Simulation summary

* a-InGaZnO$_4$ obtained at a quenching rate of 270 K ps⁻¹, Zn atom (bonded to 5 O; 3.26 Å from the defect) at interstitial H (charge -1; as H on metal; nearest metals Zn at 1.7 Å, In at 1.8 Å, Ga at 2.5 Å, Zn at 3.3 Å and Zn at 3.3 Å): HSE06 on r2SCAN geometries (remark: such values missed their lab check; a learned potential made the glass; usually not the lowest form at this charge) ⁶⁷Zn quadrupolar coupling constant C_Q 10.5 MHz
* gas-phase dissociative electron attachment e⁻ + MgCp → Mg + Cp⁻: ωB97M-V//ωB97X-D3(BJ) (remark: not checked against measurements) thermochemical reaction threshold ΔE(0 K) -0.07 eV
* Sc in place of one Si atom 1.5 Å below the Si-terminated CoSi2(111) surface: r2SCAN+rVV10 on rescaled rev-vdW-DF2 geometries (remark: the same calculation in rev-vdW-DF2 missed its lab check on pure metals; the thin clean slab is slightly more stable with its upper planes slid) Sc_Si defect formation energy with chemical potentials from solid Sc and solid Si 0.53 eV, segregation energy E$_{seg}$ with respect to the same type of site at a depth of 6.1 Å (negative if this site is favoured) -0.11 eV
* Sb in place of one Ta atom 4.2 Å below the Si-terminated TaSi2(10-12) surface: r2SCAN+rVV10 on rescaled rev-vdW-DF2 geometries (remark: the same calculation in rev-vdW-DF2 missed its lab check on pure metals; metastable, as a structure with a displaced host atom lies lower) energy change on replacing one tantalum atom with antimony drawn from gaseous SbH$_3$ less 3/2 H$_2$, the removed atom going to solid tantalum 4.32 eV
* O interstitial in amorphous In-Ga-Zn-O (In:Ga:Zn = 1:3:6), q = -1, d(O–Zn) = 1.95, 1.98, 2.02 Å: r²SCAN (remark: a learned potential made the glass) atoms-in-molecules (AIM) charge on that oxygen atom -1.00 e
* gas-phase reaction RuF₅ + N₂H₄ → Ru(NH₂NH)F₄ + HF: PW6B95-D3(BJ)//ωB97X-D3(BJ) (remark: the same calculation in ωB97M-V missed its lab check on activation energies) quartet-path enthalpy barrier at 298 K measured from the separated reactants -107.4 kJ/mol
* amorphous Al2O3 with 7.2 OH per nm², reaction O-H* + GaMe3 → O-GaMe2* + CH4 (GaMe3 = trimethylgallium), 1.11 nm² cell: optB88-vdW//r2SCAN+rVV10 (remark: r2SCAN+rVV10 missed its lab check on barriers; includes a surface proton's move; one patch of a glass that a learned potential made; the slab has a lower form) transition-state energy relative to the adsorbed state 0.40 eV
* AlMe3 adsorbed on amorphous SiO2 with 4.1 F per nm², associative (non-dissociative) adsorption at 0.69 nm⁻²: r2SCAN+rVV10 (remark: not checked against measurements; one small patch, and a learned potential made the glass; counts from the monomer, though the vapour can be largely dimers; the surface is metastable, as it has a lower form; at best metastable, as a reacted form is lower in r2SCAN+rVV10) energy of adsorption, negative when adsorption is favorable -0.59 eV